Computed values

With r²SCAN, we obtain for Nb8C7 (P4332) a magnetization M of 0.00 μB per atom.